Within DFT-HSE06, amorphous Si13Ga5Se59Te23 (remark: a learned potential made the glass) is found to have a calculated gap without tail states of 1.834 eV.